Task: estimate the r2SCAN result for Mn3GaC (Pm-3m, No. 221).
Answer: calculated band gap 0.0 eV

Task: estimate the r²SCAN+rVV10 result for C6H16N2O6P2Pb (C2/c, No. 15).
Answer: calculated band gap 4.3 eV